optB88-vdW//rev-vdW-DF2 predicts that N loss from TaNF$_3$* to give TaF$_3$* and N* on N-terminated ε-TaN(10$\bar{1}$1) (remark: this method puts whole depositions too far uphill) has a reaction energy (each species adsorbed separately) of 0.89 eV.

r2SCAN+rVV10 gives the etch step (*Si)3SiF + F2(g) → (*Si)2SiF2 + *SiF (F2 breaking the Si-Si back bond) on Si(111), with one F on each top Si atom (1.15 nm² cell) (remark: not checked against measurements) a reaction energy (from the separated reactants to the product) of -6.84 eV.

rev-vdW-DF2//r2SCAN+rVV10 predicts that the reaction HfCl4 → HfCl3* + Cl* at a full inhibitor layer of pyridine (bound by pyridine → C5H4N* + ½ H2; 4.7 per nm²), less one molecule per cell, on bare W(110) (1.48 nm² cell) (remark: not checked against measurements; the inhibitors move aside, over an unknown barrier) has a reaction energy (from the separated reactants to the adsorbed products) of -0.97 eV.

rev-vdW-DF2//r2SCAN+rVV10 gives the reaction SiMe2(NMe2)2 → SiMe2(NMe2)* + NMe2* (SiMe2(NMe2)2 = bis(dimethylamino)dimethylsilane) on Cu (111), bare (surface cell area 0.88 nm²) (remark: not checked against measurements) a reaction energy (from the separated reactants to the adsorbed products) of -0.02 eV.

optB88-vdW//rev-vdW-DF2 gives the surface reaction MoO(OH)Cl$_2$_ads → MoOCl$_2$_ads + OH_ads over Mo(111) (remark: this method puts whole depositions too far uphill) a reaction energy (each species adsorbed separately) of -0.13 eV.

r2SCAN+rVV10 predicts that the reaction [C5H5N]* + Mo(CO)6 → [C5H5N]Mo(CO)5* + CO at a full inhibitor layer of pyridine (bound by pyridine → pyridine*; 0.9 per nm²) on amorphous Al$_2$O$_3$ with 7.2 OH per 100 Å² of surface (surface cell area 1.11 nm²) (remark: not checked against measurements; a product has no bond to the surface, and might desorb; one patch of a glass that a learned potential made; other bonds change too; the slab has a lower form) has a reaction energy (from the separated reactants to the adsorbed products) of 0.52 eV and a reaction energy (from the separated reactants to the separated products) of 0.80 eV.

RPBE//r2SCAN+rVV10 gives the reaction Ga (second layer) + Ge (top layer) → Ga (top layer) + Ge (second layer) (direct exchange between the top two layers; the two bonded atoms swap places directly, with no adatom or vacancy to help) on bare germanium (001) wafer surface, 2×1 reconstructed (2.56 nm² supercell) (remark: not checked against measurements) a reaction energy of -0.31 eV and a reaction energy (to the product, at the best site found) of -0.40 eV.

rev-vdW-DF2//r2SCAN+rVV10 predicts that the reaction Mg(C5H5)2(g) → MgC5H5* + C5H5* (dissociative adsorption; MgC5H5 goes to the N atom and C5H5 to the In atom) at two bonded surface atoms (bare In and bare N) on bare InN(10$\bar{1}$0) surface (1.61 nm² supercell) (remark: not checked against measurements) has a reaction energy (from the separated reactants to the product) of -2.40 eV.

rev-vdW-DF2 gives the reaction Ti(CH3)Cl3* + AlI2* → Ti(CH3)Cl2* + AlClI2* on Al-terminated γ-TiAl(110) (remark: this method puts whole depositions too far uphill) a reaction energy (each species adsorbed separately) of 0.39 eV.

rev-vdW-DF2 gives the reaction Mo(N(CH3)2)* + H* → Mo* + HN(CH3)2* on Mo/N-terminated β-Mo2N(001) (remark: this method puts whole depositions too far uphill) a reaction energy (each species adsorbed separately) of 0.60 eV.

r2SCAN+rVV10 predicts that the etch step *GaCl + Cl2(g) → *GaCl-Cl + Cl (on 1 N) (Cl2 splitting its Cl-Cl bond; once the site has reacted with 1 Cl2) on clean GaN(10$\bar{1}$0) (0.99 nm² supercell) (remark: not checked against measurements; other bonds change too; the product is barely a minimum; the product isn't quite the equation's) has a reaction energy (from the separated reactants to the product) of -2.41 eV.

RPBE//rev-vdW-DF2 predicts that the surface reaction SiI(ads) → I(ads) + Si(ads) on Si-terminated C54-phase TiSi$_2$(111) (remark: not checked against measurements; the surface itself rearranges) has a reaction energy (each species adsorbed separately) of -0.16 eV.